crystal  symmetry  case  method  remark  result
Mn10 Pb1 Si1  C2/m  -  r2SCAN  -  mean atomic volume 15.4 A^3/atom
NaAuP2  Cm  -  MACE-MPA-0 (machine-learned potential)  -  polycrystalline shear modulus in the Voigt-Reuss-Hill approximation 15.46 GPa; Young's modulus (Voigt–Reuss–Hill average) 40.83 GPa; Poisson's ratio from the Hill-averaged bulk and shear moduli 0.321; longitudinal wave velocity of the polycrystalline aggregate 3.435 km s⁻¹; S-wave velocity of the polycrystalline material 1.765 km s⁻¹; θ_D from the mean sound velocity 205.2 K
Ag1 Cu1 La1  P4/nmm  -  HSE06  -  mean atomic volume 23.3 A^3/atom
β-InSe  -  uniaxial [11-20] strain of +1%  LDA  -  strain energy per atom 0.529 meV atom⁻¹; uniaxial stress (+ tensile, − compressive) 0.589 GPa
CaNiAu  Imma  -  HSE06  -  N(E) within ~0.2 eV of E_F 0.283 states/eV per atom
Ce1 Sc1 Si1  I4/mmm  -  HSE06  doubtful: it includes the strain energy of another functional's geometry  ΔH_f -0.89 eV per atom
Cl6 In1 Tl2 Y1  R3  -  AM05  -  calculated minimum direct band gap 3.649 eV
P1 Y1 Zn1  P-6m2  in the YCuP lattice  r2SCAN  -  N(E) within ~0.2 eV of E_F 0.121 states/eV per atom; ρ × λ (directional average) 70.64 10⁻¹⁶ Ω m²; ρλ perpendicular to the c-axis 71.34 10⁻¹⁶ Ω m²
Co1 Ni1 Pt2  P2/m  biaxial ε_∥ = +2.4%, (001) plane  SevenNet-l3i5 (machine-learned potential)  -  mean atomic volume 13.9 A^3/atom
Ni1 Ru2 W1  I4/mmm  -  SevenNet-0 (machine-learned potential)  -  softest optical mode frequency at q = 0 (negative if unstable) 110.3 1/cm
NbGaF6  R-3  -  r2SCAN  doubtful  CBM effective mass 6.12 m₀
Cu2 Ge1 Mg1 Se2 Te2  Fmm2  -  revTPSS  doubtful: it includes the strain energy of another functional's geometry  ΔH_f -0.31 eV per atom
Cu2 S2 Se2 Si1 Zn1  Fmm2  under an applied pressure of 2 GPa  PBEsol  -  mean atomic volume 18.6 A^3/atom
Ir1 Ru7  Fmm2  -  TM  -  N(E) within ~0.2 eV of E_F 0.785 states/eV per atom
Mg1 Sb1 Tl1  P4/nmm  -  PBEsol  -  polycrystalline shear modulus in the Voigt-Reuss-Hill approximation 12.24 GPa; Young's modulus (Voigt–Reuss–Hill average) 32.77 GPa; C11 61.64 GPa; C12 28.61 GPa; C13 19.75 GPa
C3 W1 Zr5  P3m1  -  MACE-MPA-0 (machine-learned potential)  -  softest optical mode frequency at q = 0 (negative if unstable) 29.88 1/cm